Simulation summary

Crystal  Symmetry  System  Functional  Remark  Result
Ni9Mg2Ce(01-12)  No. 166  terminated by 3 Ni, with Mg beneath  DFT-r2SCAN  -  γ_surf 1.97 J m-2
Sr6YFe(BO3)6  R-3  (11-20) surface, ending in SrO over Sr  r2SCAN+U  -  sphere-integrated magnetic moment of the topmost iron atoms 4.01 Bohr magnetons
Sc4PtZn2Ga  R-3m  (11-20) surface, ending in Sc4PtZn2Ga over Sc4PtZn2Ga  DFT-r2SCAN  -  out-of-plane displacement of outer scandium atoms (positive away from the slab centre) 0.05 Å; out-of-plane displacement of outer platinum atoms (positive away from the slab centre) -0.36 Å; out-of-plane displacement of outer zinc atoms (positive away from the slab centre) -0.01 Å; out-of-plane displacement of outer gallium atoms (positive away from the slab centre) 0.10 Å
ZrMgN2  No. 166  Zr_Mg defect  r2SCAN with HSE06 band edges  -  double donor level (2+/+) above E_v 2.03 eV; double donor level (2+/+) below E_c 0.01 eV; donor level (+/0) below E_c 0.00 eV
NdP5  P21/m  (110) surface, ending in P over P and P, from the bulk band edges  DFT-HSE06  4f levels left out  conduction band minimum below the vacuum level 4.86 eV
Al4SbAs3  No. 215  O_As defect  r2SCAN+rVV10 with HSE06 band edges  -  transition level (+/-) above E_v 0.72 eV; transition level (+/-) below E_c 0.64 eV
hexagonal BN  -  As_N defect  DD-RSH-CAM  -  double acceptor level (-/2-) above E_v 6.40 eV; double acceptor level (-/2-) below E_c 0.34 eV
YMg2Co  P-1  (100) surface, ending in Mg over Y  DFT-r2SCAN  -  sphere-integrated magnetic moment of the topmost cobalt atoms 1.49 Bohr magnetons
Ni2TaAl  Fm-3m  (110) surface, ending in Ni2TaAl over Ni2TaAl  DFT-r2SCAN  -  workfunction 4.48 eV
Zn4P6N12Te(211)  No. 217  terminated by a half-occupied layer of N, with 2 P beneath, from the bulk band edges  DFT-HSE06  -  valence band maximum below the vacuum level 7.44 eV
ZnCdMg2Se4(110)  No. 121  CdZnSe2-terminated, with Se beneath, from the bulk band edges  r2SCAN+rVV10  -  conduction band minimum below the vacuum level 4.27 eV
WCa3O6  No. 148  W_Ca defect  r2SCAN with HSE06 band edges  further charges may be stable  number of unpaired spins in charge state +4 0.00; number of unpaired spins in charge state +3 1; number of unpaired spins in charge state +2 2; number of unpaired spins in charge state +1 3; number of unpaired spins in charge state 0 2; number of unpaired spins in charge state -2 0.00